formula	system	functional	remark	result
SiCl2SiCl3* on Si-terminated tetragonal WSi2(112) with N* preadsorbed at 4.8 nm⁻²	1.24 nm² cell	rev-vdW-DF2	this method missed its lab check on clean surfaces; the surface itself rearranges; the layer rearranges into a lower form than its reference	formation energy (gas-phase references: HCl, SiH4, H2) -5.20 eV
SiH3 on Si-terminated MnP-type RhSi(011) (cell axes b < a < c) pre-covered with 12.6 Si/nm²	1.58 nm² cell	optB88-vdW//rev-vdW-DF2	the same calculation in rev-vdW-DF2 missed its lab check on clean surfaces; the search may have missed a lower arrangement of the layer	E_f (vs. SiH4(g), H2(g)) -0.67 eV
Ti(cyclo[CCHCHCHCH]) adsorbed on Si/Ti-terminated Ti5Si3(0001)	-	optB88-vdW//rev-vdW-DF2	the same calculation in rev-vdW-DF2 missed its lab check; the program warned about an electronic state	formation energy w.r.t. Ti(s) + CH4(g) + H2(g) 3.93 eV
SiH2Cl adsorbed on Br-precovered (6.5 nm⁻²) Si-terminated NbSi2(10-12)	1.53 nm² cell	r²SCAN+rVV10//rev-vdW-DF2	the same calculation in rev-vdW-DF2 missed its lab check on clean surfaces; the surface itself rearranges	formation energy (gas-phase references: SiH4, HCl, H2) -0.77 eV; adsorption energy penalty vs. the clean surface (positive = weaker binding) 1.08 eV
an O vacancy near the interface of HfSiO4 on Si(001)	0.8 Å into the amorphous HfSiO4 from interface 1, the upper (001) face of Si against HfSiO4, at a site bonded to 2 Si, Fermi level at the VBM of Si, against O2 molecules	HISS	one site in one model; a nearby site is lower; a lower state of another sort isn't counted; a lower structure may be missing; not checked against measurements	E_form(q = +2) 5.88 eV
interstitial Si near the interface of Si4O5N2 on Si(001)	4.4 Å into the amorphous Si4O5N2 from interface 1, bonded to 1 N + 1 O at charge +2, bonded to 1 H + 1 N + 1 O + 1 Si at charge 0, Fermi level at the VBM of Si, against Si	HISS	one site in one model; not checked against measurements	E_form(q = +2) 3.40 eV; E_form(q = +1) 2.82 eV
SiH2CH3 on Si-terminated IrSi(011) (cell axes b < a < c) pre-covered with 8.9 Cl/nm²	1.57 nm² cell	r²SCAN+rVV10//rev-vdW-DF2	the same calculation in rev-vdW-DF2 missed its lab check on clean surfaces	formation energy (gas-phase references: CH4, SiH4, H2) -1.13 eV; adsorption energy penalty vs. the clean surface (positive = weaker binding) 0.46 eV
interstitial H near the interface of Al2SiO5 on GaN(0001)	0.3 Å into the GaN from interface 2, the N face, (000-1), of GaN against Al2SiO5, bonded to 1 N at charge +1, bonded to 1 Si at charge -1, Fermi level at the VBM of GaN, against H2 molecules	DFT-r2SCAN	one site in one model; not checked against measurements	E_form(q = +1) -1.40 eV; E_form(q = -1) 3.53 eV